Simulation summary

Cu<sub>3</sub>Rh<sub>2</sub>PtNi<sub>2</sub> (space group Cm); DFT-r2SCAN; Cu-site bond length averaged over the 12 nearest neighbours 2.594 Å
Cu3Co4Ag (space group Cm); DFT-PBEsol; Cu-site bond length averaged over the 12 nearest neighbours 2.566 Å
CuFeP2 (space group P21/m); DFT-PBEsol; Cu-site bond length averaged over the 12 nearest neighbours 2.672 Å
Cu<sub>5</sub>Co<sub>3</sub>Ni<sub>6</sub> (space group Cm); DFT-PBEsol; Cu-site bond length averaged over the 12 nearest neighbours 2.489 Å
PtCu<sub>5</sub> (space group C2/m); DFT-r2SCAN; Cu-site bond length averaged over the 12 nearest neighbours 2.585 Å
Pt3Cu4Sn (space group C2/m); DFT-r2SCAN; Cu-site bond length averaged over the 12 nearest neighbours 2.715 Å
WCuRu<sub>3</sub> (space group Cm); DFT-r2SCAN; Cu-site bond length averaged over the 12 nearest neighbours 2.691 Å